hexagonal Sr3CoC3N3 [P6_3/m, no. 176], temperature: 300 K by r²SCAN => lattice thermal conductivity κ_L of an individual 100 nm crystallite along the a axis 1.5 W/(m·K), lattice contribution to the thermal conductivity along b within one grain of size 100 nm 1.5 W/(m·K), phonon thermal conductivity in the c direction inside one 100 nm grain 3.2 W/(m·K)
triclinic Na2Se2O7 [P-1, no. 2], temperature: 300 K by r²SCAN => lattice contribution to the thermal conductivity along b within one grain of size 100 nm 1.1 W/(m·K)
monoclinic Cr3RbO8 [C2/m, no. 12], temperature: 300 K by r²SCAN+U => lattice thermal conductivity κ_L of an individual 100 nm crystallite along the a axis 1.6 W/(m·K), lattice contribution to the thermal conductivity along b within one grain of size 100 nm 2.3 W/(m·K), phonon thermal conductivity in the c direction inside one 100 nm grain 0.67 W/(m·K)
Cu3GeO2(PO4)2 [P21/m], at 600 K by r²SCAN => lattice thermal conductivity κ_L of an individual 100 nm crystallite along the a axis 1.6 W/(m·K), lattice contribution to the thermal conductivity along b within one grain of size 100 nm 1.6 W/(m·K), phonon thermal conductivity in the c direction inside one 100 nm grain 1.3 W/(m·K)
eitelite Na2MgC2O6, temperature: 300 K by r²SCAN => lattice thermal conductivity κ_L of an individual 100 nm crystallite along the a axis 3.6 W/(m·K), lattice contribution to the thermal conductivity along b within one grain of size 100 nm 3.6 W/(m·K), phonon thermal conductivity in the c direction inside one 100 nm grain 2.4 W/(m·K)
NaHF2 [Pnnm], at 300 K by r²SCAN => lattice thermal conductivity κ_L of an individual 100 nm crystallite along the a axis 3.5 W/(m·K)
triclinic Ca(HSeO3)2·H2O [P-1, no. 2], temperature: 300 K by r²SCAN => phonon thermal conductivity in the c direction inside one 100 nm grain 1.9 W/(m·K)
rhombohedral Cs3B12H12Br [R-3m, no. 166], temperature: 300 K by r²SCAN => lattice thermal conductivity κ_L of an individual 100 nm crystallite along the a axis 0.47 W/(m·K), lattice contribution to the thermal conductivity along b within one grain of size 100 nm 0.47 W/(m·K), phonon thermal conductivity in the c direction inside one 100 nm grain 0.51 W/(m·K)